Simulation summary

## Zr2PdAu3Al2 (space group P3m1)
r2SCAN results
E$_{form}$: -0.7 eV/atom

## K$_2$TlAs (space group Amm2, orthorhombic)
SevenNet-0 (machine-learned potential) results
E$_{form}$: -0.4 eV/atom